r2SCAN with a full core hole predicts that the mean spectrum of 8 random O atoms in InGaZnO$_{4}$ (amorphous, low density, 4.75 g/cm³) (defect-free quenched configuration #3, spectral broadening 1 eV, measured ZnO peak used as the energy calibration standard) (remark: not checked against measurements; a learned potential made the glass) has an absorption cross-section at the only O K-edge peak of 0.93 Mb.